Relaxed structures from a DFT study of atomic I adsorbed on Ni/Si-terminated NiSi(111) precovered with 7.8 Ni per nm²

They can include metastable forms and reference structures, such as a clean host or a free molecule. Learned potentials proposed many of the starting structures, and made any amorphous part.

A slab (INi51Si48), relaxed in rev-vdW-DF2 with the first 51 atoms held:
100
Lattice="12.2077 0 0 -3.6401 9.4845 0 0 0 25" pbc="T T F"
Si 10.925 0.632 6
Si 5.643 3.794 6
Si 0.36 6.955 6
Ni 10.224 2.833 6.214
Ni 4.942 5.995 6.214
Ni -0.341 9.156 6.214
Si 5.426 0.475 6.349
Si 0.144 3.637 6.349
Si 7.069 6.798 6.349
Si 1.746 1.488 6.425
Si 8.671 4.65 6.425
Si 3.389 7.811 6.425
Ni 3.874 2.291 6.56
Ni -1.409 5.453 6.56
Ni 5.516 8.614 6.56
Si 8.455 1.331 6.774
Si 3.172 4.492 6.774
Si -2.11 7.654 6.774
Ni 6.365 2.25 7.511
Ni 1.083 5.412 7.511
Ni 8.008 8.573 7.511
Ni -0.119 1.743 7.78
Ni 6.806 4.905 7.78
Ni 1.523 8.066 7.78
Si 9.998 2.662 8.517
Si 4.716 5.824 8.517
Si -0.567 8.985 8.517
Ni 2.372 1.702 8.731
Ni 9.297 4.863 8.731
Ni 4.015 8.025 8.731
Si 6.102 0.357 8.942
Si 4.499 2.505 8.866
Si 0.82 3.518 8.942
Si -0.783 5.667 8.866
Si 7.745 6.68 8.942
Si 6.142 8.828 8.866
Ni 8.229 1.16 9.077
Ni 2.947 4.321 9.077
Ni -2.336 7.483 9.077
Si 0.603 0.2 9.291
Si 7.528 3.361 9.291
Si 2.246 6.522 9.291
Ni 10.721 1.119 10.028
Ni 5.438 4.28 10.028
Ni 0.156 7.441 10.028
Ni 4.236 0.612 10.296
Ni -1.046 3.773 10.296
Ni 5.879 6.934 10.296
Si 2.147 1.531 11.033
Si 9.072 4.692 11.033
Si 3.789 7.854 11.033
Ni 6.734 0.572 11.226
Ni 1.445 3.739 11.246
Ni 8.373 6.897 11.237
Si 8.867 1.369 11.441
Si 5.215 2.385 11.425
Si 3.578 4.535 11.428
Si -0.065 5.548 11.419
Si 6.857 8.71 11.418
Si -1.691 7.691 11.458
Ni 0.415 0.035 11.618
Ni 7.332 3.204 11.628
Ni 2.054 6.375 11.628
Si -0.355 2.234 11.795
Si 6.569 5.395 11.793
Si 1.282 8.559 11.789
Ni 9.756 3.139 12.588
Ni 4.482 6.3 12.584
Ni -0.814 9.471 12.615
Ni 3.349 2.558 12.726
Ni -1.913 5.713 12.726
Ni 5.002 8.881 12.723
Si 6.459 0.295 13.503
Si 1.212 3.424 13.543
Si 8.088 6.607 13.511
Ni 5.773 2.515 13.689
Ni 0.544 5.628 13.66
Ni 7.444 8.82 13.666
Ni -0.531 1.911 13.989
Si 4.274 4.244 13.987
Ni 6.401 5.082 14.003
Ni 1.138 8.214 13.989
Si 0.941 0.173 14.087
Si 9.591 1.012 14.052
Si 7.856 3.33 14.089
Si 2.602 6.452 14.107
Si -0.951 7.293 14.085
Si 4.191 1.01 14.355
Si -1.09 4.186 14.395
Si 5.82 7.378 14.412
Ni 9.051 5.111 14.82
Ni 3.749 8.27 14.822
Ni 2.147 1.93 14.897
Ni 7.655 1.297 15.097
Ni -2.905 7.614 15.085
Ni 2.383 4.457 15.209
Ni -0.9 9.097 15.344
Ni 9.641 2.799 15.354
Ni 4.394 5.969 15.39
I 2.407 2.898 17.22

A slab (INi51Si48), relaxed in rev-vdW-DF2 with the first 51 atoms held:
100
Lattice="12.2077 0 0 -3.6401 9.4845 0 0 0 25" pbc="T T F"
Si 10.925 0.632 6
Si 5.643 3.794 6
Si 0.36 6.955 6
Ni 10.224 2.833 6.214
Ni 4.942 5.995 6.214
Ni -0.341 9.156 6.214
Si 5.426 0.475 6.349
Si 0.144 3.637 6.349
Si 7.069 6.798 6.349
Si 1.746 1.488 6.425
Si 8.671 4.65 6.425
Si 3.389 7.811 6.425
Ni 3.874 2.291 6.56
Ni -1.409 5.453 6.56
Ni 5.516 8.614 6.56
Si 8.455 1.331 6.774
Si 3.172 4.492 6.774
Si -2.11 7.654 6.774
Ni 6.365 2.25 7.511
Ni 1.083 5.412 7.511
Ni 8.008 8.573 7.511
Ni -0.119 1.743 7.78
Ni 6.806 4.905 7.78
Ni 1.523 8.066 7.78
Si 9.998 2.662 8.517
Si 4.716 5.824 8.517
Si -0.567 8.985 8.517
Ni 2.372 1.702 8.731
Ni 9.297 4.863 8.731
Ni 4.015 8.025 8.731
Si 6.102 0.357 8.942
Si 4.499 2.505 8.866
Si 0.82 3.518 8.942
Si -0.783 5.667 8.866
Si 7.745 6.68 8.942
Si 6.142 8.828 8.866
Ni 8.229 1.16 9.077
Ni 2.947 4.321 9.077
Ni -2.336 7.483 9.077
Si 0.603 0.2 9.291
Si 7.528 3.361 9.291
Si 2.246 6.522 9.291
Ni 10.721 1.119 10.028
Ni 5.438 4.28 10.028
Ni 0.156 7.441 10.028
Ni 4.236 0.612 10.296
Ni -1.046 3.773 10.296
Ni 5.879 6.934 10.296
Si 2.147 1.531 11.033
Si 9.072 4.692 11.033
Si 3.789 7.854 11.033
Ni 6.727 0.577 11.246
Ni 1.448 3.735 11.236
Ni 8.376 6.895 11.226
Si 8.86 1.373 11.428
Si 5.217 2.387 11.418
Si -0.068 5.548 11.418
Si -1.699 7.692 11.441
Si 6.857 8.708 11.425
Si 3.591 4.53 11.458
Ni 0.406 0.042 11.628
Ni 7.336 3.213 11.628
Ni 2.058 6.358 11.617
Si -0.356 2.233 11.793
Si 6.565 5.397 11.788
Si 1.288 8.557 11.795
Ni 9.765 3.138 12.584
Ni 4.468 6.31 12.615
Ni -0.809 9.462 12.589
Ni 3.369 2.552 12.726
Ni -1.923 5.719 12.723
Ni 4.991 8.881 12.726
Si 6.495 0.261 13.543
Si 1.161 3.445 13.51
Si 8.101 6.617 13.503
Ni 5.827 2.465 13.66
Ni 0.518 5.657 13.666
Ni 7.414 8.837 13.689
Si 9.556 1.082 13.987
Ni -0.524 1.92 14.003
Ni 6.421 5.051 13.988
Ni 1.112 8.233 13.988
Si 0.93 0.167 14.089
Si 7.885 3.289 14.107
Si 4.333 4.13 14.087
Si 2.582 6.494 14.086
Si -0.974 7.335 14.051
Si 4.192 1.023 14.396
Si -1.106 4.215 14.411
Si 5.832 7.332 14.354
Ni 2.125 1.947 14.819
Ni 9.031 5.107 14.822
Ni 3.788 8.25 14.897
Ni 2.378 4.449 15.084
Ni -2.91 7.618 15.096
Ni 7.665 1.294 15.21
Ni 4.382 5.934 15.345
Ni 9.676 2.806 15.391
Ni -0.925 9.121 15.353
I 4.051 9.216 17.22

A slab (INi51Si48), relaxed in rev-vdW-DF2 with the first 51 atoms held:
100
Lattice="12.2077 0 0 -3.6401 9.4845 0 0 0 25" pbc="T T F"
Si 10.925 0.632 6
Si 5.643 3.794 6
Si 0.36 6.955 6
Ni 10.224 2.833 6.214
Ni 4.942 5.995 6.214
Ni -0.341 9.156 6.214
Si 5.426 0.475 6.349
Si 0.144 3.637 6.349
Si 7.069 6.798 6.349
Si 1.746 1.488 6.425
Si 8.671 4.65 6.425
Si 3.389 7.811 6.425
Ni 3.874 2.291 6.56
Ni -1.409 5.453 6.56
Ni 5.516 8.614 6.56
Si 8.455 1.331 6.774
Si 3.172 4.492 6.774
Si -2.11 7.654 6.774
Ni 6.365 2.25 7.511
Ni 1.083 5.412 7.511
Ni 8.008 8.573 7.511
Ni -0.119 1.743 7.78
Ni 6.806 4.905 7.78
Ni 1.523 8.066 7.78
Si 9.998 2.662 8.517
Si 4.716 5.824 8.517
Si -0.567 8.985 8.517
Ni 2.372 1.702 8.731
Ni 9.297 4.863 8.731
Ni 4.015 8.025 8.731
Si 6.102 0.357 8.942
Si 4.499 2.505 8.866
Si 0.82 3.518 8.942
Si -0.783 5.667 8.866
Si 7.745 6.68 8.942
Si 6.142 8.828 8.866
Ni 8.229 1.16 9.077
Ni 2.947 4.321 9.077
Ni -2.336 7.483 9.077
Si 0.603 0.2 9.291
Si 7.528 3.361 9.291
Si 2.246 6.522 9.291
Ni 10.721 1.119 10.028
Ni 5.438 4.28 10.028
Ni 0.156 7.441 10.028
Ni 4.236 0.612 10.296
Ni -1.046 3.773 10.296
Ni 5.879 6.934 10.296
Si 2.147 1.531 11.033
Si 9.072 4.692 11.033
Si 3.789 7.854 11.033
Ni 6.731 0.579 11.232
Ni 1.448 3.734 11.228
Ni 8.365 6.897 11.242
Si 8.866 1.368 11.437
Si 5.214 2.39 11.421
Si 3.58 4.535 11.435
Si -0.072 5.542 11.435
Si -1.709 7.7 11.419
Si 6.855 8.708 11.42
Ni 0.407 0.047 11.609
Ni 7.338 3.208 11.626
Ni 2.047 6.368 11.626
Si -0.355 2.234 11.791
Si 6.566 5.399 11.803
Si 1.292 8.561 11.788
Ni 9.762 3.133 12.587
Ni 4.473 6.3 12.59
Ni -0.814 9.469 12.623
Ni 3.36 2.567 12.724
Ni -1.936 5.723 12.736
Ni 5.004 8.883 12.729
Si 6.44 0.292 13.51
Si 1.149 3.482 13.508
Si 8.115 6.613 13.537
Ni 5.801 2.505 13.674
Ni 0.485 5.691 13.698
Ni 7.448 8.817 13.664
Si -1.007 7.424 13.934
Si 9.605 1.026 14.031
Ni -0.515 1.926 14
Si 4.315 4.199 14.028
Ni 6.409 5.09 14.013
Ni 1.118 8.253 13.992
Si 0.934 0.167 14.063
Si 7.874 3.34 14.092
Si 2.567 6.494 14.094
Si 4.179 1.062 14.421
Si -1.119 4.211 14.411
Si 5.816 7.368 14.4
Ni 2.104 1.952 14.797
Ni 3.752 8.275 14.823
Ni 9.034 5.106 14.868
Ni 7.67 1.293 15.08
Ni 2.384 4.453 15.09
Ni -2.912 7.634 15.155
Ni 9.651 2.785 15.367
Ni 4.356 5.967 15.361
Ni -0.905 9.126 15.423
I -1.795 7.81 17.399
